Simulation summary

indium zinc oxide (amorphous, 2 In per 1 Zn), 11 non-hydroxyl O atoms (those within 4 Å of the defect) at interstitial H (charge +1; as a hydroxyl; nearest metals In at 2.6 Å, In at 2.7 Å, In at 2.7 Å, Zn at 2.8 Å and In at 2.9 Å)
functional: r2SCAN
remark: not checked against measurements; a learned potential made the glass; includes a lasting rearrangement of the glass; without the cell's charged background, about 0.2 eV higher per unit of positive charge
mean initial-state O 1s core-level shift (CLS) in binding energy vs. the same atoms without the defect: 0.01 eV

amorphous In-Ga-Zn-O (In:Ga:Zn = 2:1:2), 13 O atoms (those within 4 Å of the defect) at an O vacancy (charge +2; the missing O was bonded to 3 In and 1 Zn; nearest metals Zn at 2.0 Å, In at 2.2 Å, In at 2.6 Å, Zn at 2.8 Å and In at 3.2 Å)
functional: r2SCAN
remark: not checked against measurements; a learned potential made the glass; without the cell's charged background, about 0.2 eV higher per unit of positive charge
mean initial-state O 1s core-level shift (CLS) in binding energy vs. the same atoms without the defect: -0.01 eV